Calculated properties

Pd<sub>2</sub>RhRu [R3m] / r2SCAN / Ru 4d projected DOS at the Fermi level (states/eV per Ru atom) 1.77 / Rh 4d projected DOS at the Fermi level (states/eV per Rh atom) 1.59 / Pd 4d projected DOS at the Fermi level (states/eV per Pd atom) 1.04
TbNiSn [Pnma] / r2SCAN / Tb 5d projected DOS at the Fermi level (states/eV per Tb atom) 0.58 / Ni 3d projected DOS at the Fermi level (states/eV per Ni atom) 0.55 / Sn 5s projected DOS at the Fermi level (states/eV per Sn atom) 0.023 / Sn 5p projected DOS at the Fermi level (states/eV per Sn atom) 0.41
Zn<sub>2</sub>Pt<sub>5</sub>Pd [Pbam] / r2SCAN / Pd 4d projected DOS at the Fermi level (states/eV per Pd atom) 0.91 / Pt 5d projected DOS at the Fermi level (states/eV per Pt atom) 1.01 / Zn 3d projected DOS at the Fermi level (states/eV per Zn atom) 0.023
tantalum ditelluride [Pnma] / r²SCAN+rVV10 / Ta 5d projected DOS at the Fermi level (states/eV per Ta atom) 0.78 / Te 5s projected DOS at the Fermi level (states/eV per Te atom) 0.012 / Te 5p projected DOS at the Fermi level (states/eV per Te atom) 0.25
Ti<sub>8</sub>C<sub>3</sub>ON<sub>4</sub> [R-3m] / r2SCAN / Ti 3d projected DOS at the Fermi level (states/eV per Ti atom) 0.57 / C 2p projected DOS at the Fermi level (states/eV per C atom) 0.089 / O 2p projected DOS at the Fermi level (states/eV per O atom) 0.094 / N 2p projected DOS at the Fermi level (states/eV per N atom) 0.089
Ga<sub>3</sub>Mn<sub>2</sub>Cr<sub>4</sub>N<sub>3</sub> [C2/c] / r2SCAN / Cr 3d projected DOS at the Fermi level (states/eV per Cr atom) 0.39 / Mn 3d projected DOS at the Fermi level (states/eV per Mn atom) 0.21 / Ga 4s projected DOS at the Fermi level (states/eV per Ga atom) 0.026 / Ga 4p projected DOS at the Fermi level (states/eV per Ga atom) 0.19 / N 2p projected DOS at the Fermi level (states/eV per N atom) 0.054
Rh<sub>2</sub>Ni<sub>2</sub>Ti<sub>3</sub> [C2/m] / r2SCAN / Ti 3d projected DOS at the Fermi level (states/eV per Ti atom) 0.98 / Ni 3d projected DOS at the Fermi level (states/eV per Ni atom) 0.42 / Rh 4d projected DOS at the Fermi level (states/eV per Rh atom) 0.35
IrDySi [Pnma] / r2SCAN / Dy 5d projected DOS at the Fermi level (states/eV per Dy atom) 0.39 / Ir 5d projected DOS at the Fermi level (states/eV per Ir atom) 0.31 / Si 3p projected DOS at the Fermi level (states/eV per Si atom) 0.22
YFe2AsN [Cmcm] / r2SCAN / Y 4d projected DOS at the Fermi level (states/eV per Y atom) 0.20 / Fe 3d projected DOS at the Fermi level (states/eV per Fe atom) 0.47 / As 4s projected DOS at the Fermi level (states/eV per As atom) 0.010 / As 4p projected DOS at the Fermi level (states/eV per As atom) 0.056 / N 2p projected DOS at the Fermi level (states/eV per N atom) 0.066
LaTa2Ru3 [P4/mmm] / r2SCAN / La 5d projected DOS at the Fermi level (states/eV per La atom) 0.94 / La 4f projected DOS at the Fermi level (states/eV per La atom) 0.16 / Ta 5d projected DOS at the Fermi level (states/eV per Ta atom) 0.39 / Ru 4d projected DOS at the Fermi level (states/eV per Ru atom) 0.37
Hg<sub>3</sub>SeS<sub>2</sub> [Cmc2<sub>1</sub>] / r²SCAN+rVV10 / Hg 5d projected DOS at the Fermi level (states/eV per Hg atom) 0.001 / Se 4p projected DOS at the Fermi level (states/eV per Se atom) 0.007 / S 3p projected DOS at the Fermi level (states/eV per S atom) 0.006
PdBa<sub>2</sub>Ge [Amm2] / r2SCAN / Ba 5d projected DOS at the Fermi level (states/eV per Ba atom) 0.39 / Pd 4d projected DOS at the Fermi level (states/eV per Pd atom) 0.17 / Ge 4s projected DOS at the Fermi level (states/eV per Ge atom) 0.006 / Ge 4p projected DOS at the Fermi level (states/eV per Ge atom) 0.44
CdPt<sub>5</sub>As [P4/mmm] / r2SCAN / Pt 5d projected DOS at the Fermi level (states/eV per Pt atom) 0.43 / Cd 4d projected DOS at the Fermi level (states/eV per Cd atom) 0.012 / As 4s projected DOS at the Fermi level (states/eV per As atom) 0.032 / As 4p projected DOS at the Fermi level (states/eV per As atom) 0.21
Au<sub>5</sub>Mg<sub>6</sub>As [Immm] / r2SCAN / Au 5d projected DOS at the Fermi level (states/eV per Au atom) 0.047 / As 4s projected DOS at the Fermi level (states/eV per As atom) 0.037 / As 4p projected DOS at the Fermi level (states/eV per As atom) 0.40
MgY<sub>4</sub> [R-3m] / r2SCAN / Y 4d projected DOS at the Fermi level (states/eV per Y atom) 0.80
InZnPt<sub>2</sub> [P4/mmm] / r2SCAN / Pt 5d projected DOS at the Fermi level (states/eV per Pt atom) 0.31 / Zn 3d projected DOS at the Fermi level (states/eV per Zn atom) 0.008 / In 5s projected DOS at the Fermi level (states/eV per In atom) 0.046 / In 5p projected DOS at the Fermi level (states/eV per In atom) 0.31